Computed values

* amorphous InGaZnO4 with a low mass density of 5.53 g cm⁻³, O atom (bonded to 2 In, 1 Ga and 1 Zn; 3.88 Å from the defect) at an O vacancy holding one H (charge +1; as H on metal; the missing O was bonded to 2 In and 1 Ga; nearest metals Ga at 2.0 Å, In at 2.1 Å, In at 2.7 Å, Ga at 3.0 Å and Zn at 3.3 Å): r2SCAN meta-GGA (remark: not checked against measurements; a learned potential made the glass; without the cell's charged background, about 0.2 eV higher per unit of positive charge; with the core hole its sign may differ) initial-state O 1s binding-energy shift (relative to its element's mean in the defect-free film) 0.42 eV, initial-state O 1s binding-energy shift (relative to the same atom without the defect) -0.01 eV